Calculations on an O vacancy (charge 0; 4.2 Å into the amorphous Al2O3 from the interface; nearest its centre are Al at 1.5 Å, Al at 1.8 Å and Al at 1.9 Å) in a stack of amorphous ZrO2 on amorphous Al2O3 with PBEsol on HSE06 geometries (remark: atoms' shifts narrowly missed their lab check; one small model of the interface) yield an Al 2p ΔBE due to the defect (initial state, single atom, r = 1.5 Å from the defect centre) of -0.10 eV, an Al 2p ΔBE due to the defect (initial state, single atom, r = 1.8 Å from the defect centre) of 0.07 eV, an Al 2p ΔBE due to the defect (initial state, single atom, r = 1.9 Å from the defect centre) of 0.19 eV, an O 1s ΔBE due to the defect (initial state, single atom, r = 2.3 Å from the defect centre) of 0.26 eV, an O 1s ΔBE due to the defect (initial state, single atom, r = 2.5 Å from the defect centre) of 0.13 eV and an O 1s ΔBE due to the defect (initial state, single atom, r = 2.6 Å from the defect centre) of 0.17 eV.

With PBEsol on HSE06 geometries, we obtain for In on Al's site (charge 0; 5.1 Å into the amorphous Al2O3 from the interface; nearest its centre are In at 0.0 Å, O at 2.0 Å and O at 2.0 Å) in a stack of amorphous Al2O3 on an amorphous InGaZnO4 substrate (remark: atoms' shifts narrowly missed their lab check; one small model of the interface) an Al 2p ΔBE due to the defect (initial state, single atom, r = 2.9 Å from the defect centre) of 0.09 eV, an Al 2p ΔBE due to the defect (initial state, single atom, r = 3.0 Å from the defect centre) of 0.40 eV, an O 1s ΔBE due to the defect (initial state, single atom, r = 3.1 Å from the defect centre) of 0.40 eV, an Al 2p ΔBE due to the defect (initial state, single atom, r = 3.2 Å from the defect centre) of 0.01 eV, an Al 2p ΔBE due to the defect (initial state, single atom, r = 3.3 Å from the defect centre) of 0.05 eV and an Al 2p ΔBE due to the defect (initial state, single atom, r = 3.4 Å from the defect centre) of 0.15 eV.

Calculations on interstitial H (charge -1; 2.9 Å into the amorphous Al2O3 from the interface at the Si face (0001) of 4H-SiC; nearest its centre are H at 0.0 Å, Al at 1.5 Å and Al at 1.9 Å) in a stack of Al2O3 on 4H-SiC(0001) with PBEsol on HSE06 geometries (remark: atoms' shifts narrowly missed their lab check; one small model of the interface; includes a wider rearrangement of the stack) yield an Al 2p ΔBE due to the defect (initial state, single atom, r = 1.5 Å from the defect centre) of -1.38 eV, an Al 2p ΔBE due to the defect (initial state, single atom, r = 1.9 Å from the defect centre) of -0.36 eV, an O 1s ΔBE due to the defect (initial state, single atom, r = 2.0 Å from the defect centre) of -1.74 eV, a defect-induced O 1s XPS binding energy shift in the initial-state approximation for the one atom of the lower-valued of 2 types located 2.5 Å from the center of the defect of -1.43 eV, an initial-state O 1s core-electron binding energy shift (ΔCEBE) induced by the defect on one atom lying 2.5 Å from its centre, the higher in value of 2 classes at that radius of -0.20 eV and a defect-induced O 1s BE shift without final-state effects (mean of 2 atoms 2.6 Å from the defect center) of -0.32 eV.

With PBEsol on HSE06 geometries, we obtain for an O vacancy (charge 0; 0.5 Å into the amorphous Al2O3 from the interface; nearest its centre are Al at 1.4 Å, Al at 1.5 Å and O at 2.1 Å) in a stack of amorphous Al2O3 on an amorphous SiO2 substrate (remark: atoms' shifts narrowly missed their lab check; one small model of the interface) an initial-state Al 2p core-electron binding energy shift (ΔCEBE) induced by the defect on one atom lying 2.7 Å from its centre, the higher in value of 2 classes at that radius of 0.03 eV, an O 1s ΔBE due to the defect (initial state, single atom, r = 2.7 Å from the defect centre) of -0.11 eV, an O 1s ΔBE due to the defect (initial state, single atom, r = 2.8 Å from the defect centre) of -0.55 eV, an O 1s ΔBE due to the defect (initial state, single atom, r = 3.0 Å from the defect centre) of -0.43 eV, a defect-induced O 1s XPS binding energy shift in the initial-state approximation for the one atom of the lower-valued of 2 types located 3.1 Å from the center of the defect of -0.39 eV and an initial-state O 1s core-electron binding energy shift (ΔCEBE) induced by the defect on one atom lying 3.1 Å from its centre, the higher in value of 2 classes at that radius of -0.15 eV.

With PBEsol on HSE06 geometries, we obtain for an O vacancy (charge 0; 5.1 Å into the amorphous Al2O3 from the interface; nearest its centre are Al at 1.5 Å, Al at 1.8 Å and Al at 2.0 Å) in a stack of amorphous HfO2 on amorphous Al2O3 (remark: atoms' shifts narrowly missed their lab check; one small model of the interface) an Al 2p ΔBE due to the defect (initial state, single atom, r = 1.5 Å from the defect centre) of -0.21 eV, an Al 2p ΔBE due to the defect (initial state, single atom, r = 1.8 Å from the defect centre) of -0.04 eV, an Al 2p ΔBE due to the defect (initial state, single atom, r = 2.0 Å from the defect centre) of 0.29 eV, an O 1s ΔBE due to the defect (initial state, single atom, r = 2.4 Å from the defect centre) of 0.32 eV, a defect-induced O 1s BE shift without final-state effects (mean of 2 atoms 2.5 Å from the defect center) of 0.12 eV and an O 1s ΔBE due to the defect (initial state, single atom, r = 2.6 Å from the defect centre) of 0.37 eV.